Simulation summary

CsCl-type ruthenium aluminide, at the r2SCAN equilibrium geometry by PBEsol + Boltzmann transport with a constant mean free path (remark: the same calculation in r2SCAN missed its lab check) → ordinary weak-field Hall coefficient at 295 K (negative if electron-like) 1.39 ×10⁻¹⁰ m³/C
C15 Pt2La [Fd-3m, No. 227], at the r2SCAN equilibrium geometry by LAK + Boltzmann transport with a constant relaxation time (remark: the same calculation in r2SCAN missed its lab check on Hall coefficients for a constant mean free path) → ordinary weak-field Hall coefficient at 295 K (negative if electron-like) 13.9 ×10⁻¹⁰ m³/C
GaMgLa [P-62m, No. 189], at the r2SCAN equilibrium geometry by LAK + Boltzmann transport with a constant mean free path (remark: the same calculation in r2SCAN missed its lab check; so anisotropic that a polycrystal's value can lie far from the mean) → ordinary weak-field Hall coefficient at 295 K (negative if electron-like) (field along a) -110 ×10⁻¹⁰ m³/C, ordinary weak-field Hall coefficient at 295 K (negative if electron-like) (field along c) 138 ×10⁻¹⁰ m³/C, ordinary weak-field Hall coefficient at 295 K (negative if electron-like) (averaged over directions) -27.6 ×10⁻¹⁰ m³/C
Rh7La2 [R-3m, No. 166], at the r2SCAN equilibrium geometry by r²SCAN + spin-orbit coupling + Boltzmann transport with a constant mean free path (remark: the same calculation in r2SCAN missed its lab check; so anisotropic that a polycrystal's value can lie far from the mean) → ordinary weak-field Hall coefficient at 295 K (negative if electron-like) (field along a) 0.750 ×10⁻¹⁰ m³/C, ordinary weak-field Hall coefficient at 295 K (negative if electron-like) (field along c) 1.92 ×10⁻¹⁰ m³/C, ordinary weak-field Hall coefficient at 295 K (negative if electron-like) (averaged over directions) 1.14 ×10⁻¹⁰ m³/C
AlLu [Pbcm, No. 57], geometry optimized at the r²SCAN level, axis convention c < a < b by r²SCAN + Boltzmann transport with a constant mean free path (remark: this method missed its lab check; the mean Hall coefficient's sign depends on the scattering that is assumed; the bands' parts of the mean Hall coefficient nearly cancel, so unequal scattering could change even its sign) → ordinary weak-field Hall coefficient at 295 K (negative if electron-like) (field along a) -0.894 ×10⁻¹⁰ m³/C, ordinary weak-field Hall coefficient at 295 K (negative if electron-like) (field along b) -2.64 ×10⁻¹⁰ m³/C, ordinary weak-field Hall coefficient at 295 K (negative if electron-like) (field along c) 0.541 ×10⁻¹⁰ m³/C, ordinary weak-field Hall coefficient at 295 K (negative if electron-like) (averaged over directions) -0.998 ×10⁻¹⁰ m³/C
Sc4Ir7Ge6 [Im-3m], r2SCAN structure by HSE06 + Boltzmann transport with a constant mean free path (remark: the same calculation in r2SCAN missed its lab check) → ordinary weak-field Hall coefficient at 295 K (negative if electron-like) -1.14 ×10⁻¹⁰ m³/C
Sc2BC2 [I4/mmm, No. 139], at the r2SCAN equilibrium geometry by r²SCAN + Boltzmann transport with a constant relaxation time (remark: this method missed its lab check on Hall coefficients for a constant mean free path; a component's sign depends on the scattering that is assumed) → ordinary weak-field Hall coefficient at 295 K (negative if electron-like) (field along a) -0.576 ×10⁻¹⁰ m³/C, ordinary weak-field Hall coefficient at 295 K (negative if electron-like) (field along c) -1.25 ×10⁻¹⁰ m³/C, ordinary weak-field Hall coefficient at 295 K (negative if electron-like) (averaged over directions) -0.801 ×10⁻¹⁰ m³/C
γ-TiAl [P4/mmm], r2SCAN structure by HSE06 + Boltzmann transport with a constant mean free path (remark: the same calculation in r2SCAN missed its lab check; a component's sign depends on the scattering that is assumed) → ordinary weak-field Hall coefficient at 295 K (negative if electron-like) (field along a) -0.516 ×10⁻¹⁰ m³/C, ordinary weak-field Hall coefficient at 295 K (negative if electron-like) (field along c) 0.034 ×10⁻¹⁰ m³/C, ordinary weak-field Hall coefficient at 295 K (negative if electron-like) (averaged over directions) -0.333 ×10⁻¹⁰ m³/C
TlMg2 [P-62m, No. 189], at the r2SCAN equilibrium geometry by r²SCAN + Boltzmann transport with a constant relaxation time (remark: this method missed its lab check on Hall coefficients for a constant mean free path; a component's sign depends on the scattering that is assumed) → ordinary weak-field Hall coefficient at 295 K (negative if electron-like) (field along a) 1.31 ×10⁻¹⁰ m³/C, ordinary weak-field Hall coefficient at 295 K (negative if electron-like) (field along c) 1.32 ×10⁻¹⁰ m³/C, ordinary weak-field Hall coefficient at 295 K (negative if electron-like) (averaged over directions) 1.31 ×10⁻¹⁰ m³/C
TiOsGe [Ima2], r2SCAN structure, axes c < a < b by LAK + Boltzmann transport with a constant relaxation time (remark: the same calculation in r2SCAN missed its lab check on Hall coefficients for a constant mean free path; the mean Hall coefficient's sign depends on the scattering that is assumed; so anisotropic that a polycrystal's value can lie far from the mean) → ordinary weak-field Hall coefficient at 295 K (negative if electron-like) (field along a) -10.4 ×10⁻¹⁰ m³/C, ordinary weak-field Hall coefficient at 295 K (negative if electron-like) (field along b) 5.53 ×10⁻¹⁰ m³/C, ordinary weak-field Hall coefficient at 295 K (negative if electron-like) (field along c) -0.769 ×10⁻¹⁰ m³/C, ordinary weak-field Hall coefficient at 295 K (negative if electron-like) (averaged over directions) -1.87 ×10⁻¹⁰ m³/C
gamma-Ni3Mo, r2SCAN-relaxed structure, a < c < b by HSE06 + Boltzmann transport with a constant relaxation time (remark: the same calculation in r2SCAN missed its lab check on Hall coefficients for a constant mean free path; a component's sign depends on the scattering that is assumed; so anisotropic that a polycrystal's value can lie far from the mean) → ordinary weak-field Hall coefficient at 295 K (negative if electron-like) (field along a) 1.72 ×10⁻¹⁰ m³/C, ordinary weak-field Hall coefficient at 295 K (negative if electron-like) (field along b) 1.60 ×10⁻¹⁰ m³/C, ordinary weak-field Hall coefficient at 295 K (negative if electron-like) (field along c) 0.526 ×10⁻¹⁰ m³/C, ordinary weak-field Hall coefficient at 295 K (negative if electron-like) (averaged over directions) 1.28 ×10⁻¹⁰ m³/C
Ni16La7 [I-42m, No. 121], at the r2SCAN equilibrium geometry by r²SCAN + spin-orbit coupling + Boltzmann transport with a constant mean free path (remark: the same calculation in r2SCAN missed its lab check) → ordinary weak-field Hall coefficient at 295 K (negative if electron-like) (field along a) 4.28 ×10⁻¹⁰ m³/C, ordinary weak-field Hall coefficient at 295 K (negative if electron-like) (field along c) 3.46 ×10⁻¹⁰ m³/C, ordinary weak-field Hall coefficient at 295 K (negative if electron-like) (averaged over directions) 4.00 ×10⁻¹⁰ m³/C
Tl9Pd13 [P-3m1, No. 164], at the r2SCAN equilibrium geometry by HSE06 + Boltzmann transport with a constant mean free path (remark: the same calculation in r2SCAN missed its lab check; a component's sign depends on the scattering that is assumed) → ordinary weak-field Hall coefficient at 295 K (negative if electron-like) (field along a) -5.45 ×10⁻¹⁰ m³/C, ordinary weak-field Hall coefficient at 295 K (negative if electron-like) (field along c) 1.07 ×10⁻¹⁰ m³/C, ordinary weak-field Hall coefficient at 295 K (negative if electron-like) (averaged over directions) -3.28 ×10⁻¹⁰ m³/C
Ba3Ge5 [Cmcm], r2SCAN structure, axes b < a < c by LAK + Boltzmann transport with a constant mean free path (remark: the same calculation in r2SCAN missed its lab check; a component's sign depends on the scattering that is assumed) → ordinary weak-field Hall coefficient at 295 K (negative if electron-like) (field along a) 3.82 ×10⁻¹⁰ m³/C, ordinary weak-field Hall coefficient at 295 K (negative if electron-like) (field along b) 4.76 ×10⁻¹⁰ m³/C, ordinary weak-field Hall coefficient at 295 K (negative if electron-like) (field along c) -2.50 ×10⁻¹⁰ m³/C, ordinary weak-field Hall coefficient at 295 K (negative if electron-like) (averaged over directions) 2.03 ×10⁻¹⁰ m³/C
I (iodine) [Immm, No. 71], crystal structure from r²SCAN, cell edges a, b, c in order of increasing length by PBEsol + Boltzmann transport with a constant mean free path (remark: the same calculation in r2SCAN missed its lab check; without dispersion, so weakly bound layers or chains may lie too far apart; the lattice has imaginary phonons at 295 K in one or more functionals; a component's sign depends on the scattering that is assumed; so anisotropic that a polycrystal's value can lie far from the mean; numerically unsure, as it hardly conducts in one direction) → ordinary weak-field Hall coefficient at 295 K (negative if electron-like) (field along a) 14.1 ×10⁻¹⁰ m³/C, ordinary weak-field Hall coefficient at 295 K (negative if electron-like) (field along b) 5.83 ×10⁻¹⁰ m³/C, ordinary weak-field Hall coefficient at 295 K (negative if electron-like) (field along c) 2.36 ×10⁻¹⁰ m³/C, ordinary weak-field Hall coefficient at 295 K (negative if electron-like) (averaged over directions) 7.44 ×10⁻¹⁰ m³/C
Pd3As [I-4, No. 82], at the r2SCAN equilibrium geometry by PBEsol + Boltzmann transport with a constant mean free path (remark: the same calculation in r2SCAN missed its lab check; the mean Hall coefficient's sign depends on the scattering that is assumed; so anisotropic that a polycrystal's value can lie far from the mean) → ordinary weak-field Hall coefficient at 295 K (negative if electron-like) (field along a) -0.262 ×10⁻¹⁰ m³/C, ordinary weak-field Hall coefficient at 295 K (negative if electron-like) (field along c) -3.90 ×10⁻¹⁰ m³/C, ordinary weak-field Hall coefficient at 295 K (negative if electron-like) (averaged over directions) -1.48 ×10⁻¹⁰ m³/C
half-Heusler MgCuBi [F-43m] by RPBE + Boltzmann transport with electron-phonon scattering (remark: the same calculation in r2SCAN missed its lab check on Hall coefficients for a constant mean free path; may not be converged) → ordinary weak-field Hall coefficient at 295 K (negative if electron-like) 0.128 ×10⁻¹⁰ m³/C, phonon-limited Hall mobility at 295 K 0.75 cm²/(V s)
B2 AlOs, at the r2SCAN equilibrium geometry by LAK + Boltzmann transport with a constant relaxation time (remark: the same calculation in r2SCAN missed its lab check on Hall coefficients for a constant mean free path) → ordinary weak-field Hall coefficient at 295 K (negative if electron-like) 1.57 ×10⁻¹⁰ m³/C
AuLa2 [Pnma, No. 62], r2SCAN cell and atomic positions, with c > a > b by PBEsol + Boltzmann transport with a constant mean free path (remark: the same calculation in r2SCAN missed its lab check; a component's sign depends on the scattering that is assumed; so anisotropic that a polycrystal's value can lie far from the mean) → ordinary weak-field Hall coefficient at 295 K (negative if electron-like) (field along a) 1.01 ×10⁻¹⁰ m³/C, ordinary weak-field Hall coefficient at 295 K (negative if electron-like) (field along b) 5.51 ×10⁻¹⁰ m³/C, ordinary weak-field Hall coefficient at 295 K (negative if electron-like) (field along c) -0.270 ×10⁻¹⁰ m³/C, ordinary weak-field Hall coefficient at 295 K (negative if electron-like) (averaged over directions) 2.08 ×10⁻¹⁰ m³/C
Y3SnC [Pm-3m], r2SCAN structure by r²SCAN + Boltzmann transport with a constant relaxation time (remark: this method missed its lab check on Hall coefficients for a constant mean free path) → ordinary weak-field Hall coefficient at 295 K (negative if electron-like) -6.47 ×10⁻¹⁰ m³/C
alpha-niobium subcarbide [Pnma, No. 62], r2SCAN-optimized geometry with lattice parameters b < c < a by r²SCAN + Boltzmann transport with a constant relaxation time (remark: this method missed its lab check on Hall coefficients for a constant mean free path) → ordinary weak-field Hall coefficient at 295 K (negative if electron-like) (field along a) -11.6 ×10⁻¹⁰ m³/C, ordinary weak-field Hall coefficient at 295 K (negative if electron-like) (field along b) -50.1 ×10⁻¹⁰ m³/C, ordinary weak-field Hall coefficient at 295 K (negative if electron-like) (field along c) -19.3 ×10⁻¹⁰ m³/C, ordinary weak-field Hall coefficient at 295 K (negative if electron-like) (averaged over directions) -27.0 ×10⁻¹⁰ m³/C
V2C [Pbcn], r2SCAN structure, axes a < c < b by PBEsol + Boltzmann transport with a constant mean free path (remark: the same calculation in r2SCAN missed its lab check) → ordinary weak-field Hall coefficient at 295 K (negative if electron-like) (field along a) 7.35 ×10⁻¹⁰ m³/C, ordinary weak-field Hall coefficient at 295 K (negative if electron-like) (field along b) 2.53 ×10⁻¹⁰ m³/C, ordinary weak-field Hall coefficient at 295 K (negative if electron-like) (field along c) 4.54 ×10⁻¹⁰ m³/C, ordinary weak-field Hall coefficient at 295 K (negative if electron-like) (averaged over directions) 4.81 ×10⁻¹⁰ m³/C
AgYSi [P-62m, No. 189], at the r2SCAN equilibrium geometry by r²SCAN + spin-orbit coupling + Boltzmann transport with a constant mean free path (remark: the same calculation in r2SCAN missed its lab check; so anisotropic that a polycrystal's value can lie far from the mean) → ordinary weak-field Hall coefficient at 295 K (negative if electron-like) (field along a) -53.0 ×10⁻¹⁰ m³/C, ordinary weak-field Hall coefficient at 295 K (negative if electron-like) (field along c) 83.3 ×10⁻¹⁰ m³/C, ordinary weak-field Hall coefficient at 295 K (negative if electron-like) (averaged over directions) -7.55 ×10⁻¹⁰ m³/C
YGa2 [P6/mmm], r2SCAN structure by r²SCAN + Boltzmann transport with a constant relaxation time (remark: this method missed its lab check on Hall coefficients for a constant mean free path; the lattice has imaginary phonons at 295 K in one or more functionals) → ordinary weak-field Hall coefficient at 295 K (negative if electron-like) (field along a) 1.85 ×10⁻¹⁰ m³/C, ordinary weak-field Hall coefficient at 295 K (negative if electron-like) (field along c) 3.52 ×10⁻¹⁰ m³/C, ordinary weak-field Hall coefficient at 295 K (negative if electron-like) (averaged over directions) 2.41 ×10⁻¹⁰ m³/C